Simulation summary

PET-MAD-S 1.6+D3(BJ) (machine-learned potential) run on O4ScTa (No. 14) finished: V/N = 11.8 Å³ per atom
r2SCAN run on B4HfV (No. 47), 1 + 1 superlattice finished: V/N = 8.9 Å³ per atom
HISS+SOC run on InRu3Ta2 (No. 123) finished: V/N = 15.6 Å³ per atom
LDA run on Na2PSe4Tl (No. 121), at 4 GPa finished: V/N = 22.9 Å³ per atom
TPSSh run on C3In2N6 (No. 155) finished: V/N = 14.6 Å³ per atom
mBEEF run on H4La4S2SeTe (No. 12) finished: V/N = 19.8 Å³ per atom
PBEsol run on Ga4N2PAs (P3m1) finished: V/N = 16.0 Å³ per atom
LDA run on BaCd3Pt (No. 107) finished: V/N = 24.0 Å³ per atom